compound  case  functional  remark  thermodynamic energy threshold E_thr at 0 K [eV]
gas-phase dissociative ionization e⁻ + Rh(EtCp)(cod) → Rh(EtCp) + cod⁺ + 2 e⁻  cod: 1,5-cyclooctadiene  r2SCAN-D4//ωB97X-D3(BJ)  not checked against measurements  12.22
gas-phase dissociative electron attachment e⁻ + Te(OH)(OMe) → Te(OMe) + OH⁻  -  ωB97M-V//ωB97X-D3(BJ)  not checked against measurements  1.12